First-principles data

PET-MAD-S 1.6 (machine-learned potential) gives SnGa$_4$Sb$_2$Te (Cm) a polycrystalline transverse sound velocity of 2.057 km s⁻¹ and a Debye temperature (elastic) of 219.7 K.

GGA-PBEsol gives BaYNaTe$_3$ (barium yttrium sodium telluride) (Cmcm) a polycrystalline transverse sound velocity of 1.839 km s⁻¹ and a Debye temperature (elastic) of 190.7 K.

GGA-PBEsol predicts that Ni$_8$Si (nickel silicide) (I4/mmm) has a polycrystalline transverse sound velocity of 3.305 km s⁻¹ and a Debye temperature (elastic) of 505.6 K.

MACE-MPA-0 (machine-learned potential) predicts that HgCd$_3$SeS$_3$ (Imm2) has a polycrystalline transverse sound velocity of 1.604 km s⁻¹ and a Debye temperature (elastic) of 178.4 K.

GGA-PBEsol gives Fr$_3$CuAg$_2$As$_2$ (francium copper silver arsenide) (C2/m) a polycrystalline transverse sound velocity of 1.030 km s⁻¹ and a Debye temperature (elastic) of 108.5 K.

GGA-PBEsol predicts that the In-Fe-Rh-Al compound InFeRh$_4$Al$_2$ (P4/mmm) (remark: not the ground state) has a polycrystalline transverse sound velocity of 2.924 km s⁻¹ and a Debye temperature (elastic) of 405.4 K.

r²SCAN predicts that the Y-Co-Zn compound Y$_3$Co$_2$Zn (P4/mmm) has a polycrystalline transverse sound velocity of 2.548 km s⁻¹ and a Debye temperature (elastic) of 307.2 K.

HSE gives BeCd2SSe2 (Cm) a polycrystalline transverse sound velocity of 2.233 km s⁻¹ and a Debye temperature (elastic) of 260.7 K.

r²SCAN predicts that LaY4 (Cmmm) has a polycrystalline transverse sound velocity of 2.148 km s⁻¹ and a Debye temperature (elastic) of 218.6 K.

GGA-PBEsol gives UAgSb2 (P4/nmm) a polycrystalline transverse sound velocity of 1.986 km s⁻¹ and a Debye temperature (elastic) of 231.8 K.

PET-OMat-S (machine-learned potential) predicts that MgTlSbBr$_6$ (P$\bar{3}$1c) has a polycrystalline transverse sound velocity of 1.137 km s⁻¹ and a Debye temperature (elastic) of 114.2 K.

r²SCAN gives VRuCoPd (Pmmm) a polycrystalline transverse sound velocity of 3.755 km s⁻¹ and a Debye temperature (elastic) of 532.5 K.

PET-MAD-S 1.6 (machine-learned potential) predicts that the V-Ru-Ga compound VRu$_2$Ga (P4$_2$/mmc) has a polycrystalline transverse sound velocity of 3.084 km s⁻¹ and a Debye temperature (elastic) of 431.5 K.

GGA-PBEsol gives NbMoB$_2$ (niobium molybdenum boride) (Amm2) a polycrystalline transverse sound velocity of 5.000 km s⁻¹ and a Debye temperature (elastic) of 748.5 K.

MACE-MPA-0 (machine-learned potential) predicts that FeWP$_2$ (iron tungsten phosphide) (P$\bar{6}$m2) has a polycrystalline transverse sound velocity of 3.375 km s⁻¹ and a Debye temperature (elastic) of 478.8 K.

GGA-PBEsol gives ordered Ba$_{0.25}$Ca$_{0.75}$Te (Cmmm) a polycrystalline transverse sound velocity of 2.182 km s⁻¹ and a Debye temperature (elastic) of 222.9 K.

PET-MAD-S 1.6 (machine-learned potential) predicts that HfZrGa2 (P21/c) has a polycrystalline transverse sound velocity of 2.816 km s⁻¹ and a Debye temperature (elastic) of 349.5 K.

GGA-PBEsol gives Li$_3$AgI$_4$ (lithium silver iodide) (Amm2) a polycrystalline transverse sound velocity of 1.106 km s⁻¹ and a Debye temperature (elastic) of 116.9 K.

SOGGA gives Pb2LaBiO6 (C2/m) a polycrystalline transverse sound velocity of 2.074 km s⁻¹ and a Debye temperature (elastic) of 273.3 K.

DFT-LDA gives Fe$_2$CoB$_2$ (iron cobalt boride) (P4/mbm) (remark: doubtful: it relaxed to a cell whose proportions differ from the given one's by over 8%) a polycrystalline transverse sound velocity of 4.355 km s⁻¹ and a Debye temperature (elastic) of 729.2 K.

r²SCAN gives the Sc-Pd-Li-Al compound ScPdLiAl (I$\bar{4}$m2) a polycrystalline transverse sound velocity of 3.182 km s⁻¹ and a Debye temperature (elastic) of 419.2 K.

GGA-PBEsol predicts that Mn2Ni3Ge (P63/mmc) has a polycrystalline transverse sound velocity of 3.068 km s⁻¹ and a Debye temperature (elastic) of 444.7 K.

GGA-PBEsol gives the Pd-Cu compound Pd$_5$Cu$_3$ (I4mm) (on the lattice of Ag5Cu3) (remark: doubtful) a polycrystalline transverse sound velocity of 1.984 km s⁻¹ and a Debye temperature (elastic) of 270.6 K.

r²SCAN predicts that manganese monogermanide (P6/mmm) has a polycrystalline transverse sound velocity of 3.501 km s⁻¹ and a Debye temperature (elastic) of 465.9 K.

GGA-PBEsol predicts that LuScNb$_2$Si$_2$ (lutetium scandium niobium silicide) (Ima2) has a polycrystalline transverse sound velocity of 2.972 km s⁻¹ and a Debye temperature (elastic) of 372.5 K.

GGA-PBEsol predicts that TiGeO4 (I41/amd) (on the lattice of ZrGeO4) (remark: doubtful) has a polycrystalline transverse sound velocity of 3.404 km s⁻¹ and a Debye temperature (elastic) of 497.6 K.

GGA-PBEsol gives Mo8Co (I4/mmm) a polycrystalline transverse sound velocity of 3.259 km s⁻¹ and a Debye temperature (elastic) of 441.7 K.

SevenNet-0 (machine-learned potential) predicts that Cd$_2$HgZnS$_4$ (cadmium mercury zinc sulfide) (P1) has a polycrystalline transverse sound velocity of 1.804 km s⁻¹ and a Debye temperature (elastic) of 207.1 K.

SevenNet-0 (machine-learned potential) predicts that the Hf-Ti-Zn-Al compound HfTi$_2$Zn$_2$Al$_2$ (C2/m) has a polycrystalline transverse sound velocity of 1.887 km s⁻¹ and a Debye temperature (elastic) of 250.0 K.

EAM (force field) gives the Ta-Mo-Co-Pt compound TaMoCo$_5$Pt (C2) a polycrystalline transverse sound velocity of 1.936 km s⁻¹ and a Debye temperature (elastic) of 278.7 K.

HSE predicts that Ga$_2$CaSe$_2$Te$_2$ (Cccm) has a polycrystalline transverse sound velocity of 1.424 km s⁻¹ and a Debye temperature (elastic) of 155.5 K.

MACE-MPA-0 (machine-learned potential) predicts that NaCaIrH$_6$ (sodium calcium iridium hydride) (P4$_2$/mmc) has a polycrystalline transverse sound velocity of 2.561 km s⁻¹ and a Debye temperature (elastic) of 385.0 K.